Calculated properties

HSE06 run on ordered Sn0.125Ge0.125Si0.75O2 in C2/m (remark: doubtful: it includes the strain energy of another functional's geometry) finished: GeSi3O8–SnSi3O8 mixing energy (C2/m endmembers as reference) = 12.65 meV/atom